1. anatase-type TiO2 with Ti-site co-doping by 1 Sc and 1 P per 16 formula units, most stable of the configurations tested, unstressed, P1 space group: r²SCAN+rVV10 (remark: not checked against measurements) largest displacement of O from its ideal site 0.60 Å